Relaxed structures from a DFT study of Al on Cd's site at the Cd core of the Frank partial of interstitial type in CdTe (F-43m)

They can include metastable forms and reference structures, such as a clean host or a free molecule. Learned potentials proposed many of the starting structures, and made any amorphous part.

The defect in the dipole's cell (AlCd311Te312), relaxed in r2SCAN:
624
Lattice="24.1519 -24.6526 0.0031 23.9229 24.6526 -0.1369 0 0 18.5481" pbc="T T T"
Cd 38.947 -4.842 -0.093
Te 39.202 -2.017 -0.103
Te 33.549 3.322 -0.058
Te 19.861 7.137 -0.053
Te 28.038 7.091 -0.08
Cd 22.584 8.011 -0.067
Cd 30.71 8.113 -0.105
Te 22.671 10.867 -0.087
Te 30.758 10.986 -0.118
Cd 25.366 11.79 -0.103
Cd 17.413 12.182 -0.072
Te 27.933 -15.608 -0.029
Cd 30.623 -14.75 -0.022
Te 14.685 -12.541 0.006
Te 30.639 -11.933 -0.025
Te 22.635 -11.832 -0.028
Cd 17.25 -11.268 -0.013
Cd 33.408 -11.324 -0.024
Cd 25.304 -10.85 -0.03
Te 33.378 -8.468 -0.025
Te 17.357 -8.423 -0.01
Cd 12.052 -8.175 0.02
Te 25.341 -8.011 -0.029
Cd 36.155 -7.917 -0.02
Cd 19.932 -7.169 -0.022
Cd 28.044 -7.105 -0.027
Te 12.221 -5.348 0.045
Cd 6.769 -5.107 0.007
Te 36.128 -5.028 0.015
Te 19.961 -4.309 -0.019
Te 28.107 -4.256 -0.023
Cd 30.846 -3.422 -0.017
Cd 22.635 -3.309 -0.024
Te 6.711 -2.287 -0.006
Te 22.612 -0.452 -0.028
Te 30.864 -0.537 0.007
Cd 17.048 0.308 -0.027
Cd 33.584 0.36 -0.026
Cd 25.332 0.46 -0.02
Te 17.011 3.322 0.028
Te 25.304 3.313 -0.042
Cd 28.026 4.233 -0.048
Cd 19.738 4.25 -0.026
Cd 35.864 5.034 -0.048
Te 11.855 8.562 0.031
Cd 14.695 8.775 -0.019
Te 14.634 11.649 -0.032
Cd 11.822 5.802 0.293
Cd 37.743 1.973 1.15
Te 8.084 1.554 2.006
Te 42.968 -2.275 2.109
Al 40.514 -1.31 2.064
Cd 13.681 -1.055 2.094
Cd 45.525 2.412 2.121
Cd 24.128 23.237 2.142
Te 40.243 -5.863 2.197
Cd 42.956 -5.145 2.174
Te 16.003 -4.694 2.237
Cd 8.065 -1.245 2.22
Te 40.443 1.292 2.189
Cd 5.386 2.398 2.173
Te 12.855 4.117 2.24
Cd 39.981 5.787 2.151
Te 32.096 7.19 2.213
Cd 26.66 8.015 2.239
Cd 34.553 8.678 2.159
Te 26.725 10.868 2.216
Te 34.685 11.522 2.183
Cd 21.369 11.863 2.233
Cd 29.389 11.894 2.2
Te 21.41 14.707 2.205
Te 29.453 14.749 2.186
Cd 24.105 15.596 2.194
Cd 16.078 15.959 2.227
Cd 32.041 15.958 2.184
Te 24.109 18.433 2.167
Cd 26.764 19.414 2.172
Te 24.222 -23.249 2.263
Te 21.395 -19.438 2.289
Cd 24.024 -18.416 2.285
Te 16.017 -16.066 2.311
Te 31.923 -15.744 2.286
Te 23.965 -15.595 2.289
Cd 18.62 -14.905 2.296
Cd 26.623 -14.628 2.285
Te 34.684 -12.342 2.321
Te 18.657 -12.077 2.301
Cd 13.288 -11.766 2.328
Te 26.636 -11.801 2.291
Cd 21.269 -10.929 2.291
Cd 29.338 -10.928 2.292
Te 37.42 -9.04 2.299
Te 21.311 -8.084 2.293
Te 29.367 -8.093 2.293
Cd 15.942 -7.551 2.277
Cd 32.117 -7.36 2.291
Cd 23.981 -7.082 2.292
Te 8.224 -5.864 2.301
Te 32.151 -4.492 2.301
Te 24.027 -4.233 2.289
Cd 18.555 -3.402 2.3
Cd 26.733 -3.315 2.295
Te 2.832 -2.402 2.308
Te 18.496 -0.517 2.299
Te 26.746 -0.46 2.295
Cd 29.47 0.44 2.321
Cd 21.199 0.468 2.285
Te 21.159 3.331 2.291
Te 29.435 3.304 2.273
Cd 23.897 4.224 2.28
Cd 32.128 4.289 2.25
Te 37.437 4.512 2.251
Cd 15.645 4.587 2.271
Te 5.051 5.208 2.266
Cd 7.699 6.101 2.275
Te 23.955 7.079 2.253
Te 15.837 7.508 2.286
Cd 18.59 8.215 2.267
Te 18.64 11.078 2.252
Cd 13.336 12.74 2.286
Te 13.426 -8.928 2.356
Cd 10.803 -4.605 2.359
Cd 34.93 -3.83 2.359
Te 34.844 -0.895 2.356
Cd 10.537 9.483 2.38
Te 10.875 -1.767 2.457
Cd 37.026 0.084 3.91
Te 39.145 -2.008 4.193
Te 22.823 22.241 4.434
Cd 25.524 -22.232 4.541
Cd 38.946 -4.833 4.485
Cd 44.362 -1.4 4.457
Te 4.014 1.441 4.473
Te 44.333 1.398 4.458
Cd 8.978 2.362 4.536
Te 41.39 5.028 4.468
Cd 11.783 5.478 4.456
Te 35.963 7.902 4.474
Cd 30.711 8.113 4.532
Cd 38.49 9.263 4.497
Te 22.677 10.866 4.549
Te 30.757 10.986 4.519
Cd 25.371 11.795 4.535
Cd 33.292 12.32 4.504
Te 25.427 14.642 4.512
Cd 28.09 15.64 4.504
Cd 20.114 15.713 4.513
Te 20.124 18.545 4.476
Te 28.108 18.482 4.481
Cd 22.819 19.407 4.486
Te 25.306 -19.411 4.596
Cd 20.074 -18.538 4.617
Cd 27.945 -18.434 4.589
Te 20.005 -15.728 4.618
Te 27.928 -15.615 4.597
Cd 30.614 -14.75 4.586
Cd 22.634 -14.661 4.611
Te 14.696 -12.551 4.635
Te 30.639 -11.931 4.609
Te 22.632 -11.83 4.613
Cd 33.4 -11.288 4.637
Cd 17.248 -11.246 4.61
Cd 25.302 -10.851 4.611
Te 9.501 -9.492 4.644
Te 17.339 -8.399 4.596
Te 33.378 -8.442 4.619
Te 25.34 -8.012 4.612
Cd 36.159 -7.908 4.627
Cd 19.928 -7.183 4.61
Cd 28.044 -7.107 4.614
Cd 6.799 -5.075 4.597
Te 19.969 -4.323 4.599
Te 28.102 -4.258 4.616
Cd 14.688 -3.948 4.629
Cd 30.843 -3.429 4.618
Cd 22.64 -3.31 4.603
Te 6.829 -2.245 4.562
Cd 4.147 -1.377 4.598
Te 22.62 -0.454 4.597
Cd 17.096 0.407 4.626
Cd 33.547 0.369 4.637
Cd 25.339 0.459 4.61
Cd 41.685 2.243 4.592
Te 25.309 3.312 4.598
Te 33.543 3.328 4.571
Te 16.965 3.362 4.589
Cd 19.72 4.25 4.6
Cd 28.03 4.232 4.592
Cd 35.851 5.053 4.584
Te 8.973 5.168 4.598
Te 19.86 7.136 4.588
Te 28.04 7.091 4.557
Cd 22.585 8.009 4.574
Te 11.838 8.324 4.632
Cd 14.647 8.74 4.59
Te 14.598 11.61 4.602
Cd 17.379 12.151 4.572
Te 17.375 14.99 4.556
Cd 12.028 -8.131 4.674
Te 12.134 -5.297 4.747
Te 36.13 -5.016 4.673
Te 14.577 -1.089 4.687
Te 30.838 -0.542 4.655
Te 11.718 1.762 4.946
Cd 11.558 -1.096 5.083
Cd 37.733 1.973 5.654
Cd 40.501 -1.382 6.656
Cd 24.125 23.235 6.741
Te 40.23 -5.79 6.823
Cd 42.988 -5.175 6.817
Te 43.104 -2.361 6.761
Te 7.674 1.396 6.798
Te 40.304 1.39 6.848
Cd 45.595 2.393 6.775
Cd 39.943 5.743 6.78
Cd 34.556 8.671 6.798
Te 34.687 11.514 6.818
Cd 29.388 11.891 6.838
Te 21.406 14.708 6.832
Te 29.445 14.746 6.826
Cd 24.102 15.598 6.827
Cd 32.025 15.966 6.82
Te 24.12 18.436 6.8
Cd 26.779 19.42 6.796
Te 24.302 -23.244 6.882
Te 21.402 -19.455 6.929
Te 29.206 -19.4 6.92
Cd 24.023 -18.423 6.914
Te 16.009 -16.094 6.946
Te 31.907 -15.707 6.916
Te 23.972 -15.601 6.924
Cd 18.598 -14.902 6.929
Cd 26.634 -14.639 6.922
Te 34.692 -12.388 6.931
Te 18.643 -12.07 6.931
Te 26.637 -11.81 6.927
Cd 21.258 -10.931 6.931
Cd 29.337 -10.934 6.928
Te 37.422 -9.048 6.933
Te 21.302 -8.085 6.931
Te 29.371 -8.096 6.93
Cd 15.971 -7.613 6.943
Cd 32.118 -7.344 6.94
Cd 23.972 -7.08 6.927
Te 8.161 -5.856 6.948
Te 16.089 -4.762 6.93
Te 32.157 -4.476 6.939
Te 24.015 -4.232 6.928
Cd 18.604 -3.387 6.919
Cd 26.723 -3.316 6.933
Te 2.846 -2.393 6.891
Cd 8.075 -1.416 6.948
Te 18.541 -0.51 6.921
Te 26.732 -0.462 6.939
Cd 21.23 0.474 6.917
Cd 5.072 2.444 6.875
Te 21.152 3.337 6.919
Te 29.436 3.302 6.912
Cd 23.89 4.225 6.913
Cd 32.13 4.288 6.889
Te 37.393 4.475 6.873
Cd 7.716 6.154 6.906
Te 23.959 7.079 6.891
Te 32.096 7.188 6.85
Te 15.81 7.494 6.922
Cd 26.664 8.015 6.876
Cd 18.582 8.209 6.906
Cd 10.54 9.419 6.922
Te 26.723 10.867 6.854
Te 18.636 11.07 6.89
Cd 21.366 11.864 6.863
Cd 13.338 12.737 6.924
Cd 16.071 16.034 6.858
Cd 13.293 -11.786 6.952
Te 13.439 -8.951 6.97
Cd 34.93 -3.78 7.009
Te 34.929 -0.844 6.973
Cd 29.454 0.437 6.971
Cd 15.903 4.539 6.98
Cd 10.693 -4.532 7.08
Te 12.976 4.716 7.104
Te 10.746 -1.764 7.596
Te 12.01 2.125 7.66
Cd 37.03 0.047 8.737
Te 14.531 -0.921 8.818
Cd 9.224 2.518 8.802
Te 39.019 -2.054 8.956
Cd 44.406 -1.421 9.082
Te 44.306 1.385 9.064
Te 41.39 5.064 9.105
Te 35.967 7.897 9.111
Cd 38.492 9.263 9.132
Cd 33.291 12.323 9.135
Te 25.413 14.637 9.15
Cd 28.075 15.63 9.143
Te 20.142 18.527 9.128
Te 28.073 18.469 9.128
Cd 22.826 19.419 9.117
Te 22.882 22.249 9.076
Te 25.289 -19.41 9.238
Cd 20.077 -18.524 9.246
Cd 27.927 -18.434 9.24
Te 20.004 -15.715 9.245
Te 27.925 -15.617 9.246
Cd 22.636 -14.662 9.242
Te 30.626 -11.947 9.25
Te 22.634 -11.831 9.246
Cd 25.302 -10.85 9.243
Te 33.354 -8.494 9.249
Te 25.337 -8.012 9.244
Cd 28.04 -7.108 9.245
Cd 38.893 -4.847 9.154
Te 28.1 -4.258 9.249
Cd 14.664 -3.765 9.159
Cd 4.045 -1.396 9.244
Te 22.613 -0.452 9.248
Cd 17.047 0.307 9.247
Cd 33.575 0.364 9.25
Te 3.936 1.424 9.227
Cd 41.657 2.275 9.174
Te 25.305 3.313 9.234
Te 33.54 3.325 9.213
Cd 19.739 4.25 9.25
Cd 28.027 4.232 9.229
Cd 35.85 5.043 9.219
Te 9.051 5.259 9.216
Te 19.861 7.136 9.224
Te 28.04 7.09 9.196
Cd 22.584 8.011 9.207
Cd 30.712 8.112 9.17
Te 22.67 10.867 9.185
Te 30.758 10.986 9.156
Te 14.631 11.645 9.238
Cd 25.365 11.791 9.172
Cd 17.407 12.19 9.206
Te 17.381 15.025 9.175
Cd 20.13 15.704 9.159
Cd 25.459 -22.232 9.252
Cd 30.616 -14.763 9.252
Te 14.688 -12.549 9.277
Cd 17.25 -11.269 9.26
Cd 33.396 -11.347 9.252
Te 9.502 -9.491 9.27
Te 17.358 -8.424 9.263
Cd 12.052 -8.175 9.294
Cd 36.13 -7.957 9.259
Cd 19.933 -7.17 9.251
Te 12.22 -5.349 9.32
Cd 6.765 -5.106 9.281
Te 36.075 -5.077 9.295
Te 19.962 -4.31 9.255
Cd 30.839 -3.427 9.254
Cd 22.636 -3.309 9.25
Te 6.705 -2.287 9.265
Te 30.857 -0.541 9.286
Cd 25.334 0.459 9.261
Te 17.011 3.321 9.302
Te 11.853 8.56 9.304
Cd 14.694 8.773 9.253
Cd 11.822 5.8 9.565
Cd 37.727 1.99 10.419
Cd 40.466 -1.391 11.288
Te 8.082 1.551 11.279
Cd 42.989 -5.158 11.446
Te 43.093 -2.349 11.383
Cd 13.675 -1.056 11.367
Cd 5.383 2.391 11.447
Cd 45.486 2.391 11.409
Cd 39.968 5.761 11.43
Cd 34.555 8.683 11.425
Te 24.102 18.434 11.444
Cd 26.756 19.414 11.447
Cd 24.125 23.226 11.415
Te 24.196 -23.259 11.544
Te 40.236 -5.81 11.46
Te 16.004 -4.695 11.511
Cd 8.057 -1.247 11.495
Te 40.355 1.394 11.48
Te 29.436 3.302 11.55
Te 12.854 4.116 11.513
Cd 32.128 4.289 11.526
Te 37.399 4.538 11.525
Cd 15.645 4.586 11.545
Te 5.049 5.202 11.54
Cd 7.696 6.095 11.548
Te 23.956 7.081 11.528
Te 32.1 7.19 11.487
Cd 26.661 8.017 11.513
Cd 18.587 8.218 11.541
Te 26.724 10.87 11.491
Te 18.637 11.081 11.527
Te 34.686 11.527 11.453
Cd 21.368 11.859 11.508
Cd 29.389 11.895 11.475
Te 21.407 14.7 11.481
Te 29.451 14.75 11.46
Cd 24.098 15.598 11.469
Cd 16.077 16.02 11.497
Cd 32.04 15.956 11.457
Te 21.387 -19.45 11.565
Cd 24.014 -18.426 11.56
Te 16.017 -16.078 11.585
Te 31.921 -15.75 11.56
Te 23.96 -15.603 11.563
Cd 18.611 -14.906 11.57
Cd 26.617 -14.635 11.559
Te 34.683 -12.35 11.595
Te 18.656 -12.076 11.576
Cd 13.292 -11.769 11.599
Te 26.629 -11.808 11.565
Cd 21.267 -10.929 11.566
Cd 29.33 -10.936 11.566
Te 37.423 -9.053 11.57
Te 13.428 -8.93 11.629
Te 21.311 -8.084 11.567
Te 29.355 -8.102 11.567
Cd 15.943 -7.551 11.551
Cd 32.106 -7.371 11.565
Cd 23.981 -7.081 11.567
Te 8.221 -5.865 11.575
Cd 10.8 -4.605 11.633
Te 32.129 -4.503 11.574
Te 24.028 -4.233 11.564
Cd 34.907 -3.847 11.63
Cd 18.557 -3.402 11.574
Cd 26.735 -3.314 11.571
Te 2.835 -2.402 11.582
Te 34.864 -0.913 11.618
Te 18.496 -0.517 11.574
Te 26.754 -0.46 11.574
Cd 29.482 0.436 11.609
Cd 21.199 0.468 11.561
Te 21.16 3.331 11.566
Cd 23.898 4.226 11.555
Te 15.835 7.508 11.559
Cd 13.338 12.733 11.558
Te 10.87 -1.767 11.732
Cd 10.536 9.477 11.654
Cd 37.057 -0.012 13.221
Te 39.044 -2.053 13.658
Cd 44.391 -1.415 13.693
Te 4.01 1.438 13.748
Te 44.27 1.388 13.738
Cd 11.782 5.477 13.728
Te 22.858 22.241 13.734
Cd 25.517 -22.244 13.808
Cd 38.893 -4.849 13.767
Te 6.821 -2.246 13.839
Cd 8.98 2.361 13.808
Te 33.548 3.333 13.849
Te 41.389 5.055 13.76
Te 28.043 7.092 13.83
Te 35.956 7.934 13.754
Cd 22.585 8.012 13.848
Cd 30.715 8.113 13.806
Cd 38.498 9.266 13.768
Te 22.676 10.869 13.828
Te 30.759 10.987 13.793
Cd 25.37 11.798 13.809
Cd 17.373 12.165 13.842
Cd 33.295 12.318 13.778
Te 25.423 14.645 13.787
Te 17.364 15.005 13.823
Cd 28.087 15.642 13.778
Cd 20.112 15.694 13.798
Te 20.125 18.518 13.765
Te 28.103 18.484 13.757
Cd 22.809 19.41 13.763
Te 25.302 -19.421 13.869
Cd 20.074 -18.529 13.889
Cd 27.94 -18.442 13.862
Te 20.006 -15.719 13.891
Te 27.921 -15.623 13.871
Cd 30.607 -14.763 13.859
Cd 22.635 -14.656 13.883
Te 14.699 -12.548 13.909
Te 30.625 -11.945 13.883
Te 22.633 -11.826 13.888
Cd 33.386 -11.312 13.911
Cd 17.249 -11.243 13.884
Cd 25.303 -10.848 13.886
Te 9.502 -9.493 13.917
Te 33.353 -8.469 13.892
Te 17.34 -8.397 13.87
Cd 12.029 -8.132 13.946
Te 25.341 -8.009 13.887
Cd 36.135 -7.956 13.893
Cd 19.93 -7.182 13.885
Cd 28.045 -7.105 13.89
Cd 6.796 -5.076 13.871
Te 36.079 -5.076 13.934
Te 19.971 -4.321 13.874
Te 28.105 -4.255 13.893
Cd 14.688 -3.948 13.902
Cd 30.846 -3.426 13.895
Cd 22.643 -3.309 13.878
Cd 4.136 -1.382 13.88
Te 22.623 -0.453 13.871
Te 30.875 -0.538 13.935
Cd 17.094 0.407 13.899
Cd 33.597 0.374 13.9
Cd 25.341 0.46 13.885
Cd 41.611 2.256 13.851
Te 25.311 3.314 13.873
Te 16.964 3.363 13.863
Cd 28.032 4.234 13.867
Cd 19.719 4.251 13.873
Cd 35.835 5.094 13.857
Te 8.972 5.166 13.872
Te 19.86 7.137 13.86
Te 11.838 8.323 13.908
Cd 14.647 8.738 13.864
Te 14.596 11.607 13.879
Te 12.134 -5.297 14.019
Te 14.576 -1.09 13.959
Te 11.72 1.762 14.219
Cd 11.558 -1.096 14.357
Cd 37.65 2.038 14.809
Cd 40.519 -1.35 15.946
Te 43.111 -2.355 16.017
Cd 45.59 2.391 16.005
Te 40.222 -5.785 16.104
Cd 42.978 -5.169 16.081
Te 7.677 1.395 16.071
Te 40.217 1.405 16.129
Cd 5.076 2.445 16.144
Te 37.387 4.496 16.141
Cd 39.94 5.757 16.062
Te 32.097 7.187 16.126
Cd 26.664 8.016 16.148
Cd 34.553 8.675 16.087
Te 26.724 10.868 16.127
Te 34.686 11.519 16.099
Cd 21.365 11.867 16.143
Cd 29.389 11.891 16.111
Te 21.404 14.711 16.123
Te 29.446 14.746 16.098
Cd 24.1 15.601 16.104
Cd 16.069 16.038 16.136
Cd 32.026 15.965 16.093
Te 24.117 18.439 16.078
Cd 26.777 19.42 16.074
Cd 24.122 23.236 16.051
Te 24.297 -23.244 16.158
Te 21.404 -19.455 16.197
Te 29.207 -19.399 16.192
Cd 24.024 -18.421 16.184
Te 16.008 -16.082 16.229
Te 31.907 -15.706 16.191
Te 23.973 -15.599 16.197
Cd 18.6 -14.898 16.203
Cd 26.635 -14.637 16.196
Te 34.692 -12.389 16.207
Te 18.644 -12.067 16.206
Cd 13.293 -11.783 16.225
Te 26.638 -11.808 16.202
Cd 21.26 -10.929 16.207
Cd 29.338 -10.931 16.203
Te 37.421 -9.049 16.209
Te 13.439 -8.949 16.243
Te 21.304 -8.083 16.206
Te 29.374 -8.093 16.206
Cd 15.971 -7.611 16.217
Cd 32.122 -7.341 16.213
Cd 23.974 -7.079 16.203
Te 8.162 -5.857 16.22
Te 16.089 -4.76 16.204
Te 32.164 -4.471 16.216
Te 24.018 -4.23 16.203
Cd 18.604 -3.386 16.192
Cd 26.726 -3.314 16.209
Te 2.843 -2.393 16.183
Cd 8.075 -1.417 16.221
Te 18.54 -0.509 16.194
Te 26.74 -0.459 16.211
Cd 29.464 0.438 16.237
Cd 21.229 0.475 16.189
Te 21.151 3.338 16.192
Te 29.439 3.303 16.187
Cd 23.89 4.226 16.186
Cd 32.135 4.286 16.167
Cd 7.717 6.154 16.18
Te 23.959 7.08 16.165
Te 15.811 7.496 16.197
Cd 18.582 8.211 16.177
Cd 10.541 9.418 16.198
Te 18.635 11.072 16.156
Cd 13.338 12.736 16.202
Cd 34.942 -3.792 16.259
Te 34.986 -0.851 16.273
Cd 15.903 4.54 16.254
Cd 10.694 -4.533 16.352
Te 12.976 4.719 16.378
Te 10.746 -1.764 16.869
Te 12.009 2.128 16.933
Cd 37.107 0.036 17.993
Te 14.532 -0.919 18.092
Cd 9.223 2.521 18.076
Cd 44.372 -1.393 18.325
Te 44.327 1.405 18.331
Cd 14.664 -3.764 18.432
Cd 41.674 2.26 18.366
Te 41.389 5.044 18.385
Te 35.969 7.89 18.396
Cd 38.484 9.272 18.407
Cd 33.29 12.325 18.414
Te 25.417 14.636 18.423
Te 17.388 15.017 18.444
Cd 28.079 15.628 18.417
Cd 20.128 15.73 18.442
Te 28.077 18.467 18.402
Te 20.131 18.561 18.413
Cd 22.829 19.421 18.394
Te 22.84 22.255 18.378
Cd 25.471 -22.219 18.512
Te 25.295 -19.4 18.51
Cd 20.078 -18.533 18.513
Cd 27.934 -18.425 18.513
Te 20.004 -15.723 18.517
Cd 22.636 -14.664 18.514
Te 9.503 -9.49 18.545
Cd 4.053 -1.392 18.525
Te 3.943 1.427 18.499
Te 9.052 5.262 18.49
